Calculated properties

We ran DD-PBE0 on HSE06 geometries on a Cu interstitial defect (Cu_i) in corundum (alumina) (charge +2, spin 1/2, about Ci symmetry, nucleus: Al with 6 O at 1.81 to 1.99 Å and 1 Cu at 2.25 Å, 2.25 Å from the atom with the most spin, mean of 2 alike) and found that its ²⁷Al CQ is -1.58 MHz and its Voronoi spin population of the atom is -0.003 electrons.

We ran r2SCAN on HSE06 geometries on the vacancy-C pair (VAl–CN) in aluminum nitride (AlN) (charge -1, spin 1/2, about Cs symmetry, nucleus: Al with 4 N at 1.87 to 1.89 Å, 1.87 Å from the atom with the most spin, mean of 2 alike) (remark: this charge is never the stable one) and found that its ²⁷Al CQ is -3.49 MHz and its Voronoi spin population of the atom is -0.002 electrons.

When Al on Hf's site next to a vacancy of O in monoclinic HfO2 [P21/c] (charge 0, spin 1/2, on the O site with 3 Hf at a mean 2.08 Å, about C1 symmetry, nucleus: Al with 5 O at 1.84 to 2.05 Å, part of the defect, 4.31 Å from the atom with the most spin) is calculated with PBEsol on HSE06 geometries, the ²⁷Al CQ is 8.39 MHz and the Voronoi spin population of the atom is 0.071 electrons.